bulk SnO₂ (P42/mnm) in which Bi substitutes for 6.25 mol% of the Sn (dopant density 1.7×10²¹ cm⁻³), periodic dopants in the neutral charge state, lattice vectors of the r2SCAN-relaxed undoped host, spin-orbit effects omitted by TASK on r²SCAN geometries (remark: not checked against measurements; its carriers are neither clearly free nor bound) -> calculated mean energy of the minority-spin Bi s level in the gap (above the valence band edge) 2.21 eV, calculated bottom of the minority-spin Bi s level in the gap (above the valence band edge) 1.66 eV, calculated top of the minority-spin Bi s level in the gap (above the valence band edge) 2.35 eV, filling of the minority-spin Bi s level in the gap 1.0 %, share on Bi of the minority-spin Bi s level in the gap 32 %